HISS predicts that an O-vacancy defect near the Hf0.5Zr0.5O2(100) (orthorhombic)/SiO2 (amorphous) interface (site in the amorphous SiO2 film, 1.9 Å off interface 1, CN = 2 (Si)) (remark: one site in one model; a metastable level in HSE06; the defect moves or rebonds away from this site; a nearby site is lower; a lower state of another sort isn't counted; not converged with the cell's size; the same calculation in HSE06 missed its lab check) has a defect charge transition energy (+2/+1) above the valence band edge of orthorhombic Hf0.5Zr0.5O2 of 4.20 eV.